DFT results

Cu3FeTa4 [Pmmm, #47] by LDA+SOC -> magnetization M 0.1 μB/atom
Cr2O3 [Immm], spins up-up-down by DFT-PBEsol -> maximum site-projected spin moment 2.301 Bohr magnetons, magnetic energy difference ΔE vs. the FM-start calculation -60.23 meV per Cr atom [observed: Cr2O3 (corundum, R-3c): ordered moment 2.8 μB (for Cr, neutron diffraction)]